With r²SCAN shifted to the HSE06 gap, we obtain for Na$_5$AuO$_2$(CO$_3$) (Pmm2) a zero-frequency electronic refractive index of 1.67, a clamped-ion dielectric permittivity ε(∞) of 2.79, a n(589 nm) of 1.71, a Δn (long-wavelength limit) of 0.187, a birefringence value (Δn) at λ = 589 nm of 0.215 and an Abbe number V$_d$ of 20.
With r²SCAN+rVV10 shifted to the HSE06 gap, we obtain for KLiIn$_2$Br$_8$ (I$\bar{4}$m2) a zero-frequency electronic refractive index of 1.77, a clamped-ion dielectric permittivity ε(∞) of 3.13, a n(589 nm) of 1.82, a Δn (long-wavelength limit) of 0.100, a birefringence value (Δn) at λ = 589 nm of 0.119 and an Abbe number V$_d$ of 22.
Calculations on Ra$_3$P$_2$S$_8$ (P$\bar{3}$m1) with r²SCAN+rVV10 shifted to the HSE06 gap yield a zero-frequency electronic refractive index of 2.19, a clamped-ion dielectric permittivity ε(∞) of 4.80, a n(589 nm) of 2.27, a Δn (long-wavelength limit) of 0.042, a birefringence value (Δn) at λ = 589 nm of 0.046 and an Abbe number V$_d$ of 22.
With r²SCAN shifted to the HSE06 gap, we obtain for KTlTiF$_6$ (P312) a zero-frequency electronic refractive index of 1.56, a clamped-ion dielectric permittivity ε(∞) of 2.44, a n(589 nm) of 1.58, a Δn (long-wavelength limit) of 0.011, a birefringence value (Δn) at λ = 589 nm of 0.011 and an Abbe number V$_d$ of 37.
With r²SCAN shifted to the HSE06 gap, we obtain for Ba3ScAl2O8 (C2/m) a zero-frequency electronic refractive index of 1.93, a clamped-ion dielectric permittivity ε(∞) of 3.74, a n(589 nm) of 2.12, a Δn (long-wavelength limit) of 0.260, a birefringence value (Δn) at λ = 589 nm of 0.612 and a photon energy hν at the 1 per micron onset of direct absorption of 2.34 eV.
With r²SCAN shifted to the HSE06 gap, we obtain for CaMgS2 (Cmcm) a zero-frequency electronic refractive index of 2.11, a clamped-ion dielectric permittivity ε(∞) of 4.45, a n(589 nm) of 2.18, a Δn (long-wavelength limit) of 0.049, a birefringence value (Δn) at λ = 589 nm of 0.058 and an Abbe number V$_d$ of 21.
With r²SCAN+U shifted to the HSE06 gap, we obtain for Rb$_2$BaU$_2$O$_7$ (I4/mmm) a zero-frequency electronic refractive index of 1.91, a clamped-ion dielectric permittivity ε(∞) of 3.66, a n(589 nm) of 1.95, a Δn (long-wavelength limit) of 0.056, a birefringence value (Δn) at λ = 589 nm of 0.056 and an Abbe number V$_d$ of 33.
Calculations on Li₃Y₃USe₈ (R-3m, #166) with r²SCAN+rVV10 shifted to the HSE06 gap yield a zero-frequency electronic refractive index of 2.39, a clamped-ion dielectric permittivity ε(∞) of 5.72, a n(589 nm) of 2.55, a Δn (long-wavelength limit) of 0.138, a birefringence value (Δn) at λ = 589 nm of 0.218 and a photon energy hν at the 1 per micron onset of direct absorption of 2.32 eV.
With r²SCAN+rVV10 shifted to the HSE06 gap, we obtain for NaH$_3$ (C2/m) a zero-frequency electronic refractive index of 1.46, a clamped-ion dielectric permittivity ε(∞) of 2.14, a n(589 nm) of 1.49, a Δn (long-wavelength limit) of 0.093, a birefringence value (Δn) at λ = 589 nm of 0.104 and an Abbe number V$_d$ of 21.
Calculations on Cu$_2$MgV$_2$O$_8$ (C2/m) with r²SCAN shifted to the HSE06 gap yield a zero-frequency electronic refractive index of 2.06, a clamped-ion dielectric permittivity ε(∞) of 4.25, a n(589 nm) of 2.12, a Δn (long-wavelength limit) of 0.212, a birefringence value (Δn) at λ = 589 nm of 0.235 and an Abbe number V$_d$ of 26.
Calculations on C3H6IN3S2 (C2/c) with r²SCAN+rVV10 shifted to the HSE06 gap yield a zero-frequency electronic refractive index of 1.94, a clamped-ion dielectric permittivity ε(∞) of 3.74, a n(589 nm) of 2.01, a Δn (long-wavelength limit) of 0.369, a birefringence value (Δn) at λ = 589 nm of 0.425 and an Abbe number V$_d$ of 17.
Calculations on FrGdW$_2$O$_8$ (C2/c) with r²SCAN+U shifted to the HSE06 gap yield a zero-frequency electronic refractive index of 2.11, a clamped-ion dielectric permittivity ε(∞) of 4.46, a n(589 nm) of 2.16, a Δn (long-wavelength limit) of 0.055, a birefringence value (Δn) at λ = 589 nm of 0.060 and an Abbe number V$_d$ of 30.
Calculations on SrGeTeO6 (P312) with r²SCAN shifted to the HSE06 gap yield a zero-frequency electronic refractive index of 1.78, a clamped-ion dielectric permittivity ε(∞) of 3.18, a n(589 nm) of 1.81, a Δn (long-wavelength limit) of 0.045, a birefringence value (Δn) at λ = 589 nm of 0.048 and an Abbe number V$_d$ of 50.
With r²SCAN shifted to the HSE06 gap, we obtain for CaBiPuO6 (P-31c) a zero-frequency electronic refractive index of 2.34, a clamped-ion dielectric permittivity ε(∞) of 5.48, a n(589 nm) of 2.54, a Δn (long-wavelength limit) of 0.327, a birefringence value (Δn) at λ = 589 nm of 0.453 and a photon energy hν at the 1 per micron onset of direct absorption of 2.71 eV.
Calculations on KBa$_2$AsO (P4/mmm) with r²SCAN+rVV10 shifted to the HSE06 gap yield a zero-frequency electronic refractive index of 2.63, a clamped-ion dielectric permittivity ε(∞) of 6.91, a n(589 nm) of 2.88, a Δn (long-wavelength limit) of 0.261, a birefringence value (Δn) at λ = 589 nm of 0.012 and a photon energy hν at the 1 per micron onset of direct absorption of 1.05 eV.
Calculations on Na2LaAtO6 (R-3) with r²SCAN shifted to the HSE06 gap yield a zero-frequency electronic refractive index of 1.95, a clamped-ion dielectric permittivity ε(∞) of 3.78, a n(589 nm) of 2.02, a Δn (long-wavelength limit) of 0.003, a birefringence value (Δn) at λ = 589 nm of 0.002 and an Abbe number V$_d$ of 13.